Computed values

ωB97M-V/SMD//B3LYP-D4 run on aqueous cleavage of the Si-O bond of Si(OH)3-OB(OH)3⁻ (a cluster model of borosilicate glass) by water (helped by H3PO4), 3 extra explicit H2O, [etchant] = 1 M, associative pathway (remark: this method missed its lab check) finished: gas-phase electronic contribution to ΔG‡ at 25 °C = 154.2 kJ/mol, solvation contribution to the Gibbs free energy of activation (implicit solvent, 25 °C) = -75.8 kJ/mol, ZPE part of the Gibbs barrier (25 °C) = -6.9 kJ/mol, thermal enthalpy contribution to the Gibbs free energy of activation at 25 °C = -3.5 kJ/mol, entropic contribution (−TΔS‡) to the Gibbs free energy of activation at 25 °C = 6.8 kJ/mol